Computed values

With r2SCAN, we obtain for IrPt4 in R-3m a theoretical density of 21.29 g/cm³, a decomposition energy (negative if stable) of 34 meV per atom and a Fermi-level density of states of 1.60 per eV per atom. Calculations on SnSb₂Te₃ in P3m1 with r2SCAN+rVV10 yield a theoretical density of 6.42 g/cm³, a decomposition energy (negative if stable) of 5 meV per atom, an E_coh of 2.92 eV/atom and a Fermi-level density of states of 0.02 per eV per atom. With r2SCAN+U, we obtain for β-CrPO4 in Cmcm a theoretical density of 3.94 g/cm³ and a decomposition energy (negative if stable) of -36 meV per atom. Calculations on samarium titanium antimonide (Sm₃TiSb₅) in P6₃/mcm with r2SCAN yield a theoretical density of 7.78 g/cm³, a decomposition energy (negative if stable) of 58 meV per atom and a Fermi-level density of states of 0.35 per eV per atom. Calculations on HfVSi in P4/nmm with r2SCAN yield a theoretical density of 9.00 g/cm³, a decomposition energy (negative if stable) of -85 meV per atom, an E_coh of 6.02 eV/atom and a Fermi-level density of states of 0.39 per eV per atom. With r2SCAN, we obtain for PbBiO2Cl in Cmcm a theoretical density of 8.13 g/cm³, a decomposition energy (negative if stable) of -63 meV per atom and an E_coh of 3.85 eV/atom. Experimentally, it has a density of 8.16 g/cm³ (perite). Calculations on ScSn₂ intermetallic in Cmcm with r2SCAN yield a theoretical density of 6.62 g/cm³, a decomposition energy (negative if stable) of -9 meV per atom, an E_coh of 3.99 eV/atom and a Fermi-level density of states of 0.42 per eV per atom. Calculations on calcium hafnium oxide (Ca₄Hf₄O₁₁) in Pm with r2SCAN yield a theoretical density of 6.86 g/cm³, a decomposition energy (negative if stable) of 68 meV per atom and an E_coh of 6.89 eV/atom. Calculations on zircon lutetium vanadate with r2SCAN+D4 yield a theoretical density of 6.34 g/cm³ and a decomposition energy (negative if stable) of -195 meV per atom. Measurements on it find a density of 6.23 g/cm³ (zircon type). Calculations on Mg₄Te₃Se in Pmn2₁ with r2SCAN yield a theoretical density of 3.65 g/cm³, a decomposition energy (negative if stable) of 7 meV per atom and an E_coh of 3.18 eV/atom. Calculations on SrCa2V2O8 in R-3 with r2SCAN+U yield a theoretical density of 3.89 g/cm³ and a decomposition energy (negative if stable) of -22 meV per atom. With r2SCAN, we obtain for Pr3TiSb5 in P63/mcm a theoretical density of 7.26 g/cm³, a decomposition energy (negative if stable) of 42 meV per atom and a Fermi-level density of states of 0.35 per eV per atom. Calculations on InAsTe₃ in R3m with r2SCAN+rVV10 yield a theoretical density of 6.37 g/cm³, a decomposition energy (negative if stable) of 42 meV per atom and an E_coh of 2.80 eV/atom. Calculations on Ti3Ni4P4 in Pm with r2SCAN yield a theoretical density of 5.80 g/cm³, a decomposition energy (negative if stable) of -12 meV per atom, an E_coh of 5.22 eV/atom and a Fermi-level density of states of 0.23 per eV per atom. With r2SCAN+rVV10, we obtain for TeSeCl in C2/m a theoretical density of 4.67 g/cm³, a decomposition energy (negative if stable) of 33 meV per atom, an E_coh of 2.48 eV/atom and a Fermi-level density of states of 0.03 per eV per atom. With r2SCAN+rVV10, we obtain for rubidium niobium chloride (RbNbCl₆) in C2/c a theoretical density of 3.05 g/cm³, a decomposition energy (negative if stable) of -42 meV per atom and an E_coh of 3.76 eV/atom. With r2SCAN, we obtain for niobium cobalt boride (NbCo₂B) in Pnma a theoretical density of 8.66 g/cm³, a decomposition energy (negative if stable) of 87 meV per atom, an E_coh of 5.86 eV/atom and a Fermi-level density of states of 0.27 per eV per atom. With HSE06, we obtain for terbium bismuth oxide (TbBiO₃) in R3c a theoretical density of 8.32 g/cm³ and a decomposition energy (negative if stable) of 72 meV per atom. Calculations on BaNi₂As₂O₈ in R3̄ with r2SCAN+U yield a theoretical density of 5.26 g/cm³ and a decomposition energy (negative if stable) of -30 meV per atom. With r2SCAN, we obtain for SnZnCu₂SeS₃ in Cm a theoretical density of 4.91 g/cm³, a decomposition energy (negative if stable) of 16 meV per atom and an E_coh of 3.52 eV/atom. With r2SCAN, we obtain for protactinium arsenide (PaAs₂) in P4/nmm a theoretical density of 9.65 g/cm³, a decomposition energy (negative if stable) of -143 meV per atom, an E_coh of 5.10 eV/atom and a Fermi-level density of states of 0.61 per eV per atom. With r2SCAN+rVV10, we obtain for Bi₂GeO₅ in Pnma a theoretical density of 8.51 g/cm³, a decomposition energy (negative if stable) of 93 meV per atom and an E_coh of 4.43 eV/atom. With r2SCAN+rVV10, we obtain for InSb₂Te in P4/mmm a theoretical density of 6.91 g/cm³, a decomposition energy (negative if stable) of 74 meV per atom, an E_coh of 2.83 eV/atom and a Fermi-level density of states of 0.48 per eV per atom. Calculations on zinc beryllium sulfide (Zn₃BeS₄) in I4̄2m with r2SCAN+rVV10 yield a theoretical density of 3.85 g/cm³, a decomposition energy (negative if stable) of 10 meV per atom and an E_coh of 3.68 eV/atom.